CrFeBi2 (P-3m1), on the lattice of CrFeSb2
functional: DFT (PBEsol)
density of states within about 0.2 eV of the Fermi level: 0.749 states/eV per atom
mean Fermi velocity: 3.517 10⁵ m/s
spin polarisation near the Fermi level: 34.14 %
largest spin moment on one atom: 2.443 μB

PtCoGeSi (Pm), +3% biaxial strain in the (100) plane
functional: DFT (PBEsol)
density of states within about 0.2 eV of the Fermi level: 0.198 states/eV per atom
energy relative to the unstrained cell: 19.53 meV/atom
mean in-plane stress, positive in tension: 7.644 GPa

HfMoS5 (I4mm), at 3 GPa
functional: DFT (PBE)
density of states within about 0.2 eV of the Fermi level: 0.510 states/eV per atom

face-centered cubic gold, +1.5% equibiaxial strain in (001)
functional: DFT (PBEsol)
density of states within about 0.2 eV of the Fermi level: 0.295 states/eV per atom
mean Fermi velocity: 13.15 10⁵ m/s

Ni3Pd (No. 65)
functional: DFT (LDA)
density of states within about 0.2 eV of the Fermi level: 1.610 states/eV per atom
mean Fermi velocity: 2.578 10⁵ m/s
spin polarisation near the Fermi level: -51.58 %
largest spin moment on one atom: 0.557 μB

L10 NiMn (P4/mmm)
functional: DFT (PBEsol)
density of states within about 0.2 eV of the Fermi level: 0.660 states/eV per atom
mean Fermi velocity: 3.574 10⁵ m/s
spin polarisation near the Fermi level: -57.62 %
largest spin moment on one atom: 3.721 μB

Co3Ge2SiTi3 (No. 174), (10-10) in-plane biaxial strain of +1.5%, no out-of-plane cell relaxation
functional: WC
density of states within about 0.2 eV of the Fermi level: 0.785 states/eV per atom

Sn3CuO4 (P4mm), -0.8% biaxial strain in the (100) plane
functional: PBE+D3(BJ)
density of states within about 0.2 eV of the Fermi level: 0.218 states/eV per atom
spin polarisation near the Fermi level: -0.97 %
largest spin moment on one atom: 0.450 μB
energy relative to the unstrained cell: 0.974 meV/atom
mean in-plane stress, positive in tension: -0.903 GPa

CHfN2Ti2 (No. 107), -1.2% equibiaxial strain in (001)
functional: DFT (PBEsol)
density of states within about 0.2 eV of the Fermi level: 0.307 states/eV per atom
energy relative to the unstrained cell: 6.823 meV/atom
mean in-plane stress, positive in tension: -8.906 GPa

L12 LaPb3
functional: PBE+D3
density of states within about 0.2 eV of the Fermi level: 0.625 states/eV per atom
shear modulus (Hill average): 20.60 GPa
Young's modulus (Hill average): 54.31 GPa
elastic constant C11: 68.11 GPa
elastic constant C12: 40.66 GPa
elastic constant C44: 27.04 GPa

tungsten trifluoride (WF3) (No. 167)
functional: DFT (PBE)
density of states within about 0.2 eV of the Fermi level: 1.008 states/eV per atom

MoN3Ti2 (No. 164)
functional: DFT (LDA)
density of states within about 0.2 eV of the Fermi level: 0.511 states/eV per atom